Simulation summary

Q: What does PBEsol on HSE06 geometries give for Si on B's site next to a vacancy of N in h-BN (P63/mmc) (at the measured lattice, charge +1, spin 1/2, about C2 symmetry, nucleus: Si with 2 N at 1.71 Å, part of the defect, 2.21 Å from the atom with the most spin)?
A: The local spin population from Voronoi analysis is 0.187 electrons.

Task: estimate the PBEsol on HSE06 geometries result for a nearest-neighbor Zn<sub>Si</sub>–Cr<sub>i</sub> pair in Si (charge -1, spin 5/2, about C3v symmetry, nucleus: Si with 3 Si at 2.34 to 2.38 Å, 1 Zn at 2.45 Å and 1 Cr at 2.68 Å, 2.68 Å from the atom with the most spin, mean of 3 alike).
Answer: local spin population from Voronoi analysis 0.067 electrons

Q: What does DD-PBE0 on HSE06 geometries give for a nearest-neighbor B<sub>Si</sub>–N<sub>O</sub> pair in hafnon (HfSiO<sub>4</sub>) (charge -1, spin 1/2, about Cs symmetry, nucleus: Si with 4 O at 1.62 to 1.63 Å, 4.12 Å from the atom with the most spin)?
A: The local spin population from Voronoi analysis is 0.000 electrons.

Q: What does HSE06 hybrid DFT give for La on Zr's site next to Ta on Zr's site in monoclinic ZrO2 (P21/c) (charge +1, spin 1/2, about C1 symmetry, nucleus: Ta with 7 O at 1.90 to 2.33 Å, part of the defect, 2.12 Å from the atom with the most spin) (remark: a lower, rearranged state exists)?
A: The local spin population from Voronoi analysis is -0.021 electrons, the l = 0 projected spin population in the atom's PAW sphere is -0.018 electrons, the d-orbital spin population in the atom's PAW sphere is -0.022 electrons and the f-projected spin magnetization within the atom's PAW sphere is 0.001 electrons.

Q: What does DD-PBE0 on HSE06 geometries give for a nearest-neighbor In<sub>Hf</sub>–H<sub>i</sub> pair in baddeleyite-type HfO<sub>2</sub> (charge -1, spin 1/2, about C1 symmetry, nucleus: Hf with 7 O at 2.10 to 2.24 Å and 1 H at 2.38 Å, with the most spin) (remark: this charge is never the stable one)?
A: The local spin population from Voronoi analysis is 0.296 electrons.

Q: What does r2SCAN on HSE06 geometries give for S<sub>C</sub> in diamond (C) (charge -1, spin 1/2, about C2v symmetry, nucleus: C with 4 C at 1.53 to 1.58 Å, 2.67 Å from the atom with the most spin, mean of 2 alike) (remark: probably depends on the cell's size)?
A: The local spin population from Voronoi analysis is 0.014 electrons.

Task: estimate the r2SCAN on HSE06 geometries result for a nearest-neighbor F<sub>O</sub>–Zr<sub>Si</sub> pair in alpha-quartz SiO<sub>2</sub> (charge 0, spin 1/2, about C1 symmetry, nucleus: Si with 3 O at 1.61 to 1.62 Å and 1 F at 1.69 Å, 3.01 Å from the atom with the most spin) (remark: this charge is never the stable one).
Answer: local spin population from Voronoi analysis 0.174 electrons

Task: estimate the r2SCAN on HSE06 geometries result for a gallium-for-silicon substitution adjacent to a vanadium-for-silicon substitution in 4H-SiC (P6<sub>3</sub>mc) (4H polytype, charge -1, spin 1/2, on the hexagonal site of Si and the quasi-cubic site of Si, about Cs symmetry, nucleus: Si with 4 C at 1.84 to 1.90 Å, 3.12 Å from the atom with the most spin, mean of 2 alike).
Answer: local spin population from Voronoi analysis 0.008 electrons

Q: What does HSE06 hybrid DFT give for Ge<sub>La</sub> in A-type La<sub>2</sub>O<sub>3</sub> (charge 0, spin 1/2, about C3v symmetry, nucleus: La with 7 O at 2.35 to 2.67 Å, 3.48 Å from the atom with the most spin, mean of 3 alike) (remark: this charge is never the stable one)?
A: The local spin population from Voronoi analysis is 0.005 electrons, the d-orbital spin population in the atom's PAW sphere is 0.002 electrons and the f-projected spin magnetization within the atom's PAW sphere is 0.001 electrons.

Q: What does r2SCAN on HSE06 geometries give for Ni on Al's site in wurtzite AlN (P63mc) (charge +1, spin 1, about C3v symmetry, nucleus: Ni with 4 N at 1.89 to 1.93 Å, part of the defect and with the most spin) (remark: may be spin-contaminated)?
A: The local spin population from Voronoi analysis is 1.395 electrons.

Task: estimate the HSE06 hybrid DFT result for a nearest-neighbor N<sub>O</sub>–Cu<sub>i</sub> pair in α-Al<sub>2</sub>O<sub>3</sub> (R-3c) (charge +3, spin 3/2, about C1 symmetry, nucleus: Cu with 5 O at 1.91 to 1.98 Å, 1 N at 1.93 Å and 1 Al at 2.28 Å, part of the defect, 1.93 Å from the atom with the most spin).
Answer: local spin population from Voronoi analysis 0.943 electrons, l = 0 projected spin population in the atom's PAW sphere -0.011 electrons, p-orbital spin population in the atom's PAW sphere -0.014 electrons and d-orbital spin population in the atom's PAW sphere 0.965 electrons

Task: estimate the PBEsol on HSE06 geometries result for a nearest-neighbor Cd<sub>Ga</sub>–In<sub>Ga</sub> pair in GaN (charge 0, spin 1/2, about Cs symmetry, nucleus: Cd with 4 N at 2.14 to 2.25 Å, part of the defect, 2.25 Å from the atom with the most spin).
Answer: local spin population from Voronoi analysis 0.040 electrons